Compound  Space group  System  Functional  Result
L12 Al₃Pu  -  -  PBEsol  density of states within about 0.4 eV of the Fermi energy 1.075 states/eV per atom
Pt3NiTe8  R-3m  on the lattice of Pt3NiSe8  OFR2  density of states within about 0.4 eV of the Fermi energy 0.475 states/eV per atom
monoclinic Al₈Au₂PdY₄Zn  Cm  +1.5% uniaxial strain along [001]  PBEsol  density of states within about 0.4 eV of the Fermi energy 0.376 states/eV per atom; strain energy 1.955 meV atom⁻¹; uniaxial normal stress (compression negative) 2.196 GPa
cubic intermetallic LiZrPdGa  P4̄3m  on the lattice of LiZrPdAl  r2SCAN+rVV10  density of states within about 0.4 eV of the Fermi energy 0.265 states/eV per atom
orthorhombic RuCrSb₂ (ruthenium chromium antimonide)  Pmc2₁  spins 90° spiral  PBEsol  density of states within about 0.4 eV of the Fermi energy 0.673 states/eV per atom; largest atomic spin magnetic moment 2.598 Bohr magnetons
BaLuP2O8  P-3m1  +2% biaxial strain in the (0001) plane  BEEF-vdW  density of states within about 0.4 eV of the Fermi energy 0.846 states/eV per atom; strain energy 5.322 meV atom⁻¹; mean in-plane normal stress in the tension-positive convention 2.739 GPa
Pt2CoPdNi4Si4  Fmm2  -  HSEsol  density of states within about 0.4 eV of the Fermi energy 0.237 states/eV per atom
Ti3V3MoNi  R-3  -  PBEsol  density of states within about 0.4 eV of the Fermi energy 1.228 states/eV per atom; isotropic shear modulus μ (Hill approximation) 33.84 GPa; polycrystalline Young's modulus (Hill) 95.28 GPa; elastic stiffness constant C11 216.0 GPa; elastic stiffness constant C12 151.7 GPa; elastic stiffness constant C13 154.4 GPa